Computed values

Task: estimate the ωB97M-V//ωB97X-D3(BJ) result for the gas-phase dissociation Si(OMe)3(OtBu)⁺ → Si(OMe)2(OtBu)⁺ + OCH3 (remark: not checked against measurements).
Answer: energy change on dissociation at 0 K 1.88 eV

Q: What does ωB97M-V//ωB97X-D3(BJ) give for AlBr3(CO)⁻(g) → AlBr2(CO)(g) + Br⁻(g) (remark: not checked against measurements)?
A: The energy change on dissociation at 0 K is 2.71 eV.

Q: What does ωB97M-V//ωB97X-D3(BJ) give for the gas-phase dissociation YCl3(SMe2)⁺ → YCl3 + Me2S⁺ (remark: not checked against measurements)?
A: The energy change on dissociation at 0 K is 0.49 eV.

Q: What does ωB97M-V//ωB97X-D3(BJ) give for the gas-phase dissociation SnF4⁺ → SnF3 + F⁺ (remark: not checked against measurements)?
A: The energy change on dissociation at 0 K is 7.91 eV.